orthorhombic Cd1 O2 Sr1 (space group Pnma) | MACE-MPA-0 (machine-learned potential) | formation enthalpy -2.02 eV per atom
Nb₂InC MAX phase | MS-PBEl | formation enthalpy -0.49 eV per atom
tetragonal Ca4 Cd4 Ge1 Si3 (space group I4mm) | PBEsol | formation enthalpy -0.39 eV per atom
monoclinic Al1 Br6 Rh1 (space group C2) | mBEEF (remark: doubtful: it includes the strain energy of another functional's geometry) | formation enthalpy -1.00 eV per atom
monoclinic Cd3 Hg1 Se3 Te2 Zn1 (space group Cm) | N12 | formation enthalpy -0.41 eV per atom
orthorhombic Cl3 H2 (space group Fdd2) | rVV10 | formation enthalpy -0.05 eV per atom
PdNi2Zn (space group P4/mmm) | MACE-MPA-0 (machine-learned potential) | formation enthalpy -0.16 eV per atom
hexagonal C2 In1 Nb4 P1 (space group P6̄m2) | TM | formation enthalpy -0.74 eV per atom
tetragonal O2 S1 Sr1 Zr1 (space group P4mm) | LDA | formation enthalpy -3.15 eV per atom
HfRuNiZn (space group Pmmm) | rSCAN | formation enthalpy -0.48 eV per atom
monoclinic Cu2 Nb1 O6 Ta1 (space group C2/m) | HSE06 | formation enthalpy -2.13 eV per atom
tetragonal Sn2 Ti1 Zr5 (space group I4/mmm) | SevenNet-l3i5 (machine-learned potential) | formation enthalpy -0.35 eV per atom